BiIn$_4$S$_3$ (space group #139), pressurized to 1.5 GPa; r2SCAN+D3(BJ)-ATM+SOC; density of states within about 0.2 eV of the Fermi level 0.349 states/eV per atom
Cu$_3$Ir$_2$Ni (space group #47); hybrid DFT (HSE06); density of states within about 0.2 eV of the Fermi level 0.478 states/eV per atom; shear modulus (Hill average) 71.12 GPa; Young's modulus (Hill average) 191.4 GPa; Poisson's ratio (Hill average) 0.345; longitudinal speed of sound in a polycrystal 4.630 km/s; transverse speed of sound in a polycrystal 2.250 km/s
IrPt4Ni3 (space group I4/mmm); hybrid DFT (HSE06); density of states within about 0.2 eV of the Fermi level 0.368 states/eV per atom; spin polarisation near the Fermi level -25.80 %; largest spin moment on one atom 1.319 μB
GePu (space group #62), (100) biaxial strain, ε$_∥$ = +1.5%, ε$_⊥$ = 0; hybrid DFT (HSE06); density of states within about 0.2 eV of the Fermi level 0.298 states/eV per atom; spin polarisation near the Fermi level 11.10 %; largest spin moment on one atom 5.036 μB
NiPt$_3$Zn (space group #63), ferromagnetic; DFT (PBEsol); density of states within about 0.2 eV of the Fermi level 0.931 states/eV per atom; spin polarisation near the Fermi level -26.62 %; largest spin moment on one atom 0.560 μB
CrFeIr$_2$ (space group #47), (001) biaxial strain, ε = +3%; DFT (r2SCAN); density of states within about 0.2 eV of the Fermi level 0.868 states/eV per atom; mean Fermi velocity 3.590 10⁵ m/s; spin polarisation near the Fermi level 1.07 %; largest spin moment on one atom 3.320 μB
As$_2$CaPt (space group #63), lattice fixed to that of BaPtAs$_2$; DFT (PBEsol); density of states within about 0.2 eV of the Fermi level 0.388 states/eV per atom
Ag$_2$Ga$_2$Y (space group #139); hybrid DFT (HSE06); density of states within about 0.2 eV of the Fermi level 0.417 states/eV per atom
GaPt$_2$SiZn$_4$ (space group #187); DFT (r2SCAN); density of states within about 0.2 eV of the Fermi level 0.142 states/eV per atom
Au3TaTe4 (space group P-42m), +2% biaxial strain in the (001) plane, other dimensions held; DFT (r2SCAN); density of states within about 0.2 eV of the Fermi level 0.091 states/eV per atom; energy relative to the unstrained cell 4.091 meV/atom; mean in-plane stress, positive in tension 1.079 GPa
GeIrTi (space group #189); DFT (PBEsol); density of states within about 0.2 eV of the Fermi level 0.722 states/eV per atom; shear modulus (Hill average) 91.19 GPa; Young's modulus (Hill average) 239.7 GPa; energy relative to the Pnma structure 17.74 meV/atom; Poisson's ratio (Hill average) 0.315; longitudinal speed of sound in a polycrystal 5.405 km/s
B2 cobalt monosilicide, uniaxially strained by +1% along [111]; PBEsol+SOC; density of states within about 0.2 eV of the Fermi level 0.901 states/eV per atom; largest spin moment on one atom 0.476 μB; largest orbital moment on one atom, in size 0.011 μB